Simulation summary

Cs2PbCo3F12 [P-1, triclinic] by r²SCAN+U => magnetisation 0.12 T
magnesium titanium phosphate [R-3, rhombohedral] by r²SCAN => elastic constant (C11) 244 GPa, elastic constant (C12) 102 GPa, elastic constant (C13) 60.4 GPa, elastic constant (C33) 139 GPa, elastic constant (C44) 53.1 GPa, elastic constant (C14) -5.2 GPa
CaY2O2 [I4/mmm, tetragonal] by r²SCAN+rVV10 => permittivity at 633 nm (ε1) -1.7, permittivity at 633 nm (ε2) 5.1
Ca2Pd3Bi4 [I4/mmm] by r²SCAN+rVV10 => width of hyperbolic range 0.00 eV, mean interband ε2 from 800 to 2500 nm 39